## nickel monosilicide (space group Pnma, orthorhombic), rhodium substituting for silicon (RhSi)
DFT (PBEsol) results
remark: not checked against measurements
relative formation energy of Rh (most stable site = 0) under extreme Ni-rich conditions, at which a native defect forms at no energy cost: 0.95 eV
relative formation energy of Rh (most stable site = 0) under extreme Si-rich conditions, at which a native defect forms at no energy cost: 5.08 eV
defect formation energy relative to the lowest-energy Rh site, with chemical potentials halfway between their extremes: 3.02 eV